DFT results

formula & system & theory & mean bond distance of Lu to its bonded neighbours [Å] \\
\hline
tetragonal P42/nmc Hf$_{0.5}$Zr$_{0.5}$O$_{2}$ with Lu substituting 6.25% of the cation sites and charge-compensating vacancies on 1.56% of the O sites & clamped to the polar phase's (001) plane at -2% biaxial strain, in its own lowest orientation, one quasi-random Hf15Zr15Lu2O63 cell & r2SCAN+rVV10 & 2.268 \\